First-principles data

Calculations on the CrZrCN (11-20) surface (R3m, no. 160) (7.9-Å-thick slab) with DFT-r2SCAN (remark: not the ground state) yield a DOS within ~0.2 eV of EF of 0.340 states/eV per atom, a spin polarisation in the vicinity of the Fermi level of 7.53 % and a largest local spin magnetic moment μ_spin of 2.062 μB.

Calculations on TaPtS2Se2 (Cm, no. 8) with HSE06+D3(BJ) yield a DOS within ~0.2 eV of EF of 0.466 states/eV per atom.

With DFT-r2SCAN, we obtain for the NbAuAl (110) surface (I4mm, no. 107) (8.4-Å-thick slab) a DOS within ~0.2 eV of EF of 0.530 states/eV per atom.

Calculations on a free-standing 2D crystal of AuBi2F12 (P-1, no. 2) (2 layers thick) with optB88-vdW (remark: doubtful: the cells may differ in a second way, such as a distortion that only some of them made, so their differences needn't come from the stated change) yield a DOS within ~0.2 eV of EF of 0.246 states/eV per atom.

Calculations on a (111) film of SrTl3 (about 8 Å thick, with La for the outermost Sr) with DFT-HSE06 (remark: doubtful: the k-mesh, or the interpolation on it, may be too coarse) yield a DOS within ~0.2 eV of EF of 0.543 states/eV per atom.

Calculations on the (100) surface of CaCo2Sb2 (I4/mmm) (8.5 Å film) with DFT-PBEsol yield a DOS within ~0.2 eV of EF of 0.883 states/eV per atom, a spin polarisation in the vicinity of the Fermi level of -30.79 % and a largest local spin magnetic moment μ_spin of 1.126 μB.

Calculations on the hcp cobalt (0001) surface (P6_3/mmc, no. 194) (13.9-Å-thick slab) with DFT-PBEsol yield a DOS within ~0.2 eV of EF of 0.870 states/eV per atom, a spin polarisation in the vicinity of the Fermi level of -63.56 %, a largest local spin magnetic moment μ_spin of 1.671 μB, a magnetocrystalline anisotropy energy E_MCA (positive favors an easy axis) of 0.021 meV per atom and an element-resolved orbital moment for the most magnetic element of 0.071 μB.

With HISS, we obtain for the (110) surface of HfTiAuCu (P4mm) (11.6 Å film) a DOS within ~0.2 eV of EF of 0.479 states/eV per atom.